clean Cu(100) surface, surface Cu atom (bonded to 8 Cu, and to C of the adsorbate; 0.1 Å above the adsorbate-free surface's top heavy atom; one of 3 alike) beside intact adsorbed Ru(EtCp)2, θ = 0.99 nm⁻²; PBEsol ΔSCF on r2SCAN+rVV10 geometries (remark: its lab check passed, but had no case like this; partly dissociated, with a bond stretched by over 18%); EB(Cu 2p3/2) (EF = 0, calibrated to one experimental line): 932.65 eV; copper 2p3/2 core-electron binding energy shift (ΔCEBE) from the same level in the substrate: -0.17 eV
bare Cu2O(111), surface Cu atom (bonded to H and O, and to Si of the adsorbate; 0.6 Å below the adsorbate-free surface's top heavy atom) beside reacted SiH4 (split into SiH3 (on Cu and O) and H (on Cu)), coverage 0.81 per nm²; r2SCAN ΔSCF on r2SCAN+rVV10 geometries (remark: its lab check passed, but had no case like this; another termination may be more stable; the surface is metastable, as it has a lower form; includes a rearrangement of the slab; its calibration, in a metal, may not carry over; other products may be lower; less sure for a transition metal in a compound); BE(Cu 2p3/2) relative to E_vac of the surface prior to adsorption (single-line experimental calibration): 938.10 eV